Task: estimate the DFT-r2SCAN result for MgHg₂SSe₂ (P3m1, trigonal) (remark: doubtful: the gap is so narrow that the bands may be crossed or inverted).
Answer: calculated band gap 0.05 eV